Computed values

α-Al2O3 (R-3c), Zr on Al's site next to interstitial H, charge -2, spin 1, about C3 symmetry, nucleus: O with 3 Al at 1.79 to 1.88 Å and 1 Zr at 2.15 Å, 2.15 Å from the atom with the most spin, mean of 3 alike by r2SCAN on HSE06 geometries (remark: in a test radical the isotropic part was over 25% off the all-electron value) => isotropic ¹⁷O hyperfine coupling a -2.84 MHz, axial ¹⁷O hyperfine coupling b (A∥ = a + 2b) 2.31 MHz
HfO2 (Pca21), La on Hf's site next to a vacancy of O, charge 0, spin 1/2, on the O site with 3 Hf at a mean 2.10 Å, about C1 symmetry, nucleus: O with 3 Hf at 2.03 to 2.24 Å, 4.01 Å from the atom with the most spin by hybrid DFT (HSE06) (remark: the electron may be partly the host's own) => isotropic ¹⁷O hyperfine coupling a -7.50 MHz, axial ¹⁷O hyperfine coupling b (A∥ = a + 2b) -1.96 MHz, quadrupole coupling eQVzz/h of ¹⁷O 1.81 MHz, field-gradient asymmetry η 0.47, net spin on the atom (in its Voronoi cell) 0.035 electrons, net s spin on the atom (in its PAW sphere) 0.001 electrons
monoclinic zirconia, pair made of niobium incorporated on the zirconium sublattice and fluorine incorporated on the oxygen sublattice, charge 0, spin 1, on the O site with 3 Zr at a mean 2.09 Å, about C1 symmetry, nucleus: O with 2 Zr at 2.04 to 2.07 Å and 1 Nb at 2.13 Å, 2.13 Å from the atom with the most spin by hybrid DFT (HSE06) => isotropic ¹⁷O hyperfine coupling a 1.11 MHz, axial ¹⁷O hyperfine coupling b (A∥ = a + 2b) -1.09 MHz, quadrupole coupling eQVzz/h of ¹⁷O 0.74 MHz, field-gradient asymmetry η 0.49, net spin on the atom (in its Voronoi cell) 0.036 electrons, net p spin on the atom (in its PAW sphere) 0.002 electrons